DFT results

crystal & space group & case & functional & result \\
\hline
CaSr2B2Se6 & C2/m & using the Ba2CaB2Se6 cell parameters & DFT-LDA & effective mass of electrons 0.86 m_e \\
Ga6InN7 & R3m & uniaxial strain ∥ [1-100]: -0.5% & GGA-PBEsol & atomic volume 11.9 Å3/atom \\